When the (112) surface of BaAgTl<sub>3</sub> [#107] is calculated with DFT (r2SCAN) (remark: on the Tl side of (112), next to Ba and Tl, at a higher saddle than the lowest, with the bond at 0.82 Å), the energy of the H<sub>2</sub> dissociation transition state with the r2SCAN functional is 0.80 eV.
When the (010) surface of CeTe<sub>2</sub>S [#63] is calculated with DFT (r2SCAN) (remark: on (010), next to Te, at a higher saddle than the lowest, with the bond at 0.97 Å), the energy of the H<sub>2</sub> dissociation transition state with the r2SCAN functional is 2.37 eV.
When the (001) surface of Ta<sub>6</sub>Mo<sub>5</sub>Fe [#71] is calculated with DFT (r2SCAN) (remark: on the TaMo side of (001), next to Mo), the energy of the H<sub>2</sub> dissociation transition state with the r2SCAN functional is -0.51 eV.
When the (103) surface of AgGe<sub>2</sub>Te<sub>3</sub> [#71] is calculated with DFT (r2SCAN) (remark: on (103), next to Ge and Te), the energy of the H<sub>2</sub> dissociation transition state with the r2SCAN functional is 1.20 eV.
We ran DFT (r2SCAN) on the (110) surface of Mg3Ni2Ga [Fd-3m] (remark: on the Mg2Ni2Ga side of (110), next to Ni, at a higher saddle than the lowest, with the bond at 1.10 Å) and found that its energy of the H<sub>2</sub> dissociation transition state with the r2SCAN functional is -0.29 eV.